Compound; Symmetry; System; Method; D(E) averaged from about 0.2 eV below to about 0.2 eV above EF [states/eV per atom]
HfSiTe; No. 129; -; PBE; 0.242
Os₄Cd₃Si₃ (100); No. 12; 7.0 Å film; r2SCAN; 0.750